Formula, Case, Theory, Remark, "Defect-induced change in the 2p binding energy of one gallium atom 3.2 Å from the center of the defect (initial-state model, relative to the perfect crystal) [eV]", "Mean initial-state Ga 2p binding energy shift of 10 atoms at 3.3 Å from the defect centre, relative to the pristine crystal [eV]"
α-GaN, "lead-for-gallium substitution (Pb_Ga), net charge +1 e", DFT (r2SCAN), "such values missed their lab check, which had only other elements", 0.44, 0.44